| crystal | symmetry | functional | frequency of the lowest Γ-point optical mode (negative values denote imaginary frequencies) [cm⁻¹] | e-ph coupling constant | electron mean free path at room temperature [nm] |
|---|---|---|---|---|---|
| TiTaAl6 | C2/m, No. 12 | DFT-PBEsol | 153.8 | 0.167 | 14.65 |